First-principles data

HSE06@PBE predicts that the (100) ordered Cs0.5Li0.5Br surface in P4/nmm, #129 (7.8 Å film) has an electron affinity χ of 1.54 eV.
DFT-PBEsol predicts that a (110) film of Ga1 P1 (about 8 Å thick, with Sb for the outermost P) has an electron affinity χ of 3.99 eV.
BLYP predicts that the (11-20) surface of AlGaMgO4 in R3m (6.3 Å film) has an electron affinity χ of 3.39 eV.
DFT-PBEsol predicts that v_Se^0 in a sheet of S1 Se1 W1 (36-atom cell) (remark: doubtful) has an electron affinity χ of 3.90 eV.
DFT (LDA) gives the (001) rock-salt LiI surface (8.9 Å film) an electron affinity χ of 2.07 eV. Measurements on LiI (Fm-3m) find an electron affinity of 1.4 eV.
DFT-HSE06 gives a sheet of S1 Se1 Sn1 (remark: doubtful) an electron affinity χ of 5.11 eV.
RPBE gives the (100) Si2 Sn1 surface in I41/amd, #141 (8.2 Å film, hydrogen-capped) an electron affinity χ of 3.45 eV.
PBE+D3(BJ) gives a sheet of Bi2SSeTe in R3m (1 layer) (remark: doubtful) an electron affinity χ of 4.60 eV.
DFT (LDA) gives the (11-20) surface of ScYAlN3 in P3m1 (7.9 Å film) an electron affinity χ of 2.80 eV.
DFT-HSE06 predicts that Te_S^0 in a sheet of Mo1 S1 Te1 (36-atom cell) (remark: doubtful) has an electron affinity χ of 3.27 eV.
DFT-PBE gives Ga_Cd in a sheet of Br2 Cd1 (1 in 12) an electron affinity χ of 5.26 eV.
PW91 gives the (10-10) Ag1 O2 Rh1 surface in P63/mmc, #194 (10.6 Å film) an electron affinity χ of 4.58 eV.
PBE+D3(BJ) predicts that the (10-10) Mg1 O6 Zn5 surface in P31m, #157 (4.9 Å film) has an electron affinity χ of 4.35 eV.
DFT (LDA) predicts that a sheet of Ga2SeS in P3m1 (2 layers) has an electron affinity χ of 3.93 eV.
r²SCAN+SOC gives the (100) surface of Ga3PBi2 in Imm2 (8.5 Å film) an electron affinity χ of 3.77 eV.
DFT-PBEsol gives the (11-20) surface of Tl2VCS in P-6m2 (3.5 Å film) an electron affinity χ of 3.27 eV.
HSE06@PBE predicts that a (0001) film of Si3N4 (about 7 Å thick, with P for the outermost N) has an electron affinity χ of 3.91 eV.
DFT-PBEsol gives S_Te^0 (site 1 of 3) in a sheet of Bi1 S3 Sb3 Te3 (20-atom cell) (remark: doubtful) an electron affinity χ of 4.92 eV.
DFT-r2SCAN gives the (100) ordered InP0.6Sb0.4 surface in I-4m2, #119 (8.7 Å film) an electron affinity χ of 3.94 eV.
DFT-PBEsol gives the (111) Ca1 F2 surface in Fm-3m, #225 (15.7 Å film) an electron affinity χ of 1.26 eV.
HSE06@PBE gives the (100) surface of HfSnO4 in Cmmm (13.5 Å film) an electron affinity χ of 5.53 eV.
DFT (LDA) predicts that the (100) Al1 As3 Ga2 surface in I-4m2, #119 (6.1 Å film) has an electron affinity χ of 4.98 eV.
MS2 gives the (11-20) Al1 As3 Ga1 In1 surface in P3m1, #156 (8.2 Å film) an electron affinity χ of 4.04 eV.
PW91 gives the (100) surface of HfTiO4 in P21 (14.6 Å film) an electron affinity χ of 5.03 eV.
DFT-HSE06 predicts that the (110) surface of zinc-blende BP in F-43m (6.4 Å film) has an electron affinity χ of 4.91 eV.
DFT (LDA) predicts that the (010) ordered Sn0.5Si0.5O2 surface in Cmmm, #65 (12.9 Å film) has an electron affinity χ of 6.02 eV.
HSE06@PBE gives the (001) face of periclase (MgO) (8.5 Å film) an electron affinity χ of 1.47 eV. Experimentally, MgO (Fm-3m) has an electron affinity of 1 eV.
PBE+D3(BJ) gives a sheet of Cd1 Cl2 in P-4m2, #115 (2 layers) an electron affinity χ of 4.55 eV.
DFT-PBE predicts that the (010) orthorhombic LaTaO4 surface (22.5 Å film) has an electron affinity χ of 2.77 eV.
DFT (LDA) gives a sheet of InGaTe2 in P63mc (1 layer) (remark: doubtful) an electron affinity χ of 4.21 eV.
DFT (LDA) gives a sheet of ordered MoS0.5Se1.5 in Cm, #8 (1 layer) (remark: doubtful) an electron affinity χ of 3.98 eV.
DFT-PBE predicts that the (10-10) hexagonal CdTe surface (12.1 Å film) has an electron affinity χ of 4.09 eV. Experiment gives CdTe (zinc blende, F-43m) an electron affinity of 4.28 eV (300 K).